Calculated properties

Q: What does PET-OMat-S (machine-learned potential) give for Ti4VFe5 intermetallic [P4/mmm]?
A: The bulk modulus B is 185 GPa.

Q: What does r²SCAN give for Co6CuAg [Pmm2]?
A: The bulk modulus B is 177 GPa.

Task: estimate the PET-OMat-S (machine-learned potential) result for Ni8InSn2 intermetallic [Immm].
Answer: bulk modulus B 145 GPa

Q: What does PBEsol give for Y2ZrIr3 intermetallic [P63/mmc]?
A: The bulk modulus B is 168 GPa.